{"compound": "orthorhombic Hg3SeS2", "space_group": "Imm2, orthorhombic", "system": "temperature: 300, grain: 20", "method": "HSE", "lattice thermal conductivity in its best direction at 300 K by the Boltzmann equation in HSE06 [W/(m K)]": 1.04, "mean lattice thermal conductivity with one isotope of each element at 300 K by the Boltzmann equation in HSE06 [W/(m K)]": 1.01, "share of the heat-carrying phonons' scattering that is by four-phonon collisions at 300 K by the Boltzmann equation in HSE06 [%]": 49.9, "free path beyond which half of the heat is carried at 300 K by the Boltzmann equation in HSE06 [nm]": 22.0, "lattice thermal conductivity along a at 300 K by the Boltzmann equation in HSE06 [W/(m K)]": 0.99, "lattice thermal conductivity along b at 300 K by the Boltzmann equation in HSE06 [W/(m K)]": 0.98}
{"compound": "iridarsenite (IrAs2)", "method": "HSE", "lattice thermal conductivity in its best direction at 300 K by the Boltzmann equation in HSE06 [W/(m K)]": 39.74}
{"compound": "antiperovskite Mg3SbN", "method": "HSE", "lattice thermal conductivity in its best direction at 300 K by the Boltzmann equation in HSE06 [W/(m K)]": 8.85}
{"compound": "chalcopyrite MgSnAs2", "system": "temperature: 300", "method": "HSE", "lattice thermal conductivity in its best direction at 300 K by the Boltzmann equation in HSE06 [W/(m K)]": 14.54, "mean lattice thermal conductivity with one isotope of each element at 300 K by the Boltzmann equation in HSE06 [W/(m K)]": 14.23, "share of the heat-carrying phonons' scattering that is by four-phonon collisions at 300 K by the Boltzmann equation in HSE06 [%]": 9.8, "free path beyond which half of the heat is carried at 300 K by the Boltzmann equation in HSE06 [nm]": 296.7, "lattice thermal conductivity along a at 300 K by the Boltzmann equation in HSE06 [W/(m K)]": 13.66, "lattice thermal conductivity along b at 300 K by the Boltzmann equation in HSE06 [W/(m K)]": 13.66}